Calculated properties

rhombohedral CdMnSeTe (space group R3m), (11-20) slab, film 8.7 angstroms in thickness; DFT (PBE) (remark: not the ground state); maximum spin magnetic moment on a single atom: 4.813 μB
tetragonal Ba3TaTi2O9 (space group P4/mmm), neutral O monovacancy (V_O) (site 4 of 4), 30-atom supercell; DFT (LDA); density of states N(E) averaged over approximately EF ± 0.4 eV: 0.320 states/eV per atom
tetragonal WNbSi4 (space group I41/amd), (0 0 1) slab, film 8.0 angstroms in thickness; DFT (PBEsol); average nearest-neighbour interatomic distance: 2.531 Å; film thickness measured between the outermost atomic centers: 6.362 Å; separation of the closest pair of atoms: 2.518 Å
hexagonal Ti4InAlC2 (space group P-6m2); DFT (LDA); cell parameter a: 3.050 Å; cell length c: 13.68 Å
monoclinic AgAl (space group P2/m), (1 0 0) slab, film 3.7 angstroms in thickness; DFT (PBE); work function φ: 4.0 eV
InP, (1 1 0) slab, film 8.4 angstroms in thickness; Vashishta (force field); surface energy: 0.6 J/m²; vs measured: surface energy 0.86 J/m² (single crystal, (110) face, indentation bend fracture)
cubic BaSrTi2O6 (space group Fm-3m); PET-MAD-S 1.6 (machine-learned potential); Hill shear modulus: 114.4 GPa; modulus of elasticity (Hill average): 280.6 GPa; Poisson's ratio (Hill): 0.226; polycrystalline longitudinal elastic wave velocity vl: 7.597 km/s; isotropic aggregate VS: 4.519 km/s; θD^el: 644.4 K
Pb3Sn2S3Se2 (space group Cm), neutral Pb vacancy (site 2 of 3), 30-atom cell, from the pure elements; DFT (LDA) (remark: doubtful: it includes the strain energy of another functional's geometry); formation energy: 2.1 eV